Calculated properties

| formula | space group | system | theory | remark | result | expt. |
|---|---|---|---|---|---|---|
| C$_6$H$_8$N$_2$O$_2$ | P2$_1$/c, no. 14 | - | HSE06+D3 | - | calculated smallest direct gap 3.351 eV | - |
| ordered Cd$_{0.5}$Zn$_{0.5}$S$_{0.75}$Se$_{0.25}$ | P3m1, no. 156 | - | PET-MAD-S 1.6 (machine-learned potential) | - | formation energy -0.87 eV/atom | - |
| Nb$_2$Pt$_7$ | C2/m, no. 12 | - | DFT (r2SCAN) | - | density of states within about 0.2 eV of the Fermi level 0.736 states/eV per atom | - |
| MnFe3Pt3Ni | Pmm2 | - | SevenNet-0 (machine-learned potential) | without LO-TO splitting | highest zone-center phonon frequency 186 cm-1 | - |
| UCu$_5$ | F$\bar{4}$3m, no. 216 | - | hybrid DFT (HSE06) | - | density of states within about 0.2 eV of the Fermi level 0.951 states/eV per atom | - |
| ScSi$_2$ | Cmcm, no. 63 | - | DFT (r2SCAN) | - | bulk modulus 93 GPa | - |
| Nb$_3$Ru$_6$Ti$_2$Al | Immm, no. 71 | - | TM | doubtful: it includes the strain energy of another functional's geometry | formation energy -0.54 eV/atom | - |
| Fe6Co | R-3m | at 3 GPa | HSEsol | - | calculated band gap 0.00 eV | - |
| ordered Hf$_3$Al$_{0.5}$Ga$_{0.5}$N | Amm2, no. 38 | +1.6% uniaxial deformation along [001], cell otherwise fixed | DFT-PBEsol | - | density of states within about 0.2 eV of the Fermi level 0.472 states/eV per atom; energy relative to the unstrained cell 2.898 meV/atom; uniaxial stress, positive in tension 3.603 GPa | - |
| ZrS2 | P63mc | -1% biaxial strain in the (0001) plane | DSH | - | calculated band gap 1.93 eV | unstrained ZrS2 (phase not stated): band gap 1.68 eV (indirect) |
| YMn2SnSi | I4mm | - | MACE-MPA-0 (machine-learned potential) | not the ground state | volume 18.2 Å³/atom | - |
| Ni$_2$Sn$_3$ | P$\bar{3}$m1, no. 164 | - | MACE-MPA-0 (machine-learned potential) | without LO-TO splitting | highest zone-center phonon frequency 161 cm-1 | - |
| Mg$_3$Hg$_4$Se$_7$ | R3m, no. 160 | R3m ordering, 29% unlike pairs | hybrid DFT (HSE06) | - | density 6.020 g/cm³; mean distance to the nearest neighbour 2.619 Å; lattice constant a 4.311 Å; lattice constant c 73.43 Å | - |
| RePd$_5$ | Cmmm, no. 65 | biaxially strained by +1.2% in the (001) plane | hybrid DFT (HSE06) | - | density of states within about 0.2 eV of the Fermi level 0.610 states/eV per atom; energy relative to the unstrained cell 3.575 meV/atom; mean in-plane stress, positive in tension 3.064 GPa | - |
| CaSF | C2/m, no. 12 | - | DFT-PBEsol | - | mean electron effective mass 0.91 m_e | - |
| SrNiSi$_2$ | Cmcm, no. 63 | - | SevenNet-l3i5 (machine-learned potential) | - | shear modulus (Hill average) 34.09 GPa; Young's modulus (Hill average) 89.55 GPa; Poisson's ratio (Hill average) 0.313; longitudinal speed of sound in a polycrystal 5.254 km/s; transverse speed of sound in a polycrystal 2.739 km/s; elastic Debye temperature 345.0 K | - |
| C$_{10}$F$_4$N$_4$S$_4$ | P2$_1$/c, no. 14 | - | SCAN+rVV10 | doubtful: it includes the strain energy of another functional's geometry | formation energy -0.22 eV/atom | - |
| Zr$_2$WSi$_2$ | P4/mbm, no. 127 | - | r2SCAN+SOC | - | volume 17.0 Å³/atom | - |
| HfVF$_6$ | Fm$\bar{3}$m, no. 225 | - | hybrid DFT (HSE06) | - | net magnetic moment 0.38 μB/atom | - |
| AgCu$_2$AlTe$_4$ | I$\bar{4}$2m, no. 121 | - | r2SCAN+rVV10 | - | density of states within about 0.2 eV of the Fermi level 0.622 states/eV per atom | - |
| C$_6$H$_6$Cl$_6$FeO$_9$Ru$_2$ | P$\bar{1}$, no. 2 | P = 0.5 GPa | hybrid DFT (HSE06) | - | calculated band gap 3.19 eV | - |
| RbVBr$_3$ | P6$_3$/mmc, no. 194 | +1.5% [1$\bar{1}$00] uniaxial strain | DFT (LDA) | - | net magnetic moment 0.60 μB/atom | - |
| ordered Hf$_{0.5}$Zr$_{0.5}$Nb$_2$MoC$_3$ | Pm, no. 6 | - | PET-OMat-S (machine-learned potential) | - | lowest optical phonon at the zone centre (negative if imaginary) 75.11 cm⁻¹ | - |
| YTiNi | Pnma, no. 62 | keeping the ScTiNi lattice | DFT-PBEsol | - | density of states within about 0.4 eV of the Fermi level 0.894 states/eV per atom; shear modulus (Hill average) 33.44 GPa; Young's modulus (Hill average) 93.28 GPa; Poisson's ratio (Hill average) 0.395; longitudinal speed of sound in a polycrystal 5.379 km/s; transverse speed of sound in a polycrystal 2.245 km/s | - |